DFT results

Q: What does GGA-PBEsol give for rhombohedral BaSrPt in #160?
A: The logarithmic average phonon frequency ω_log is 6.2 meV and the λ_ep⟨(ħω)²⟩ is 9 meV².

Q: What does GGA-PBEsol give for tetragonal MoReAl2Ge2 in #99?
A: The logarithmic average phonon frequency ω_log is 20.3 meV and the λ_ep⟨(ħω)²⟩ is 125 meV².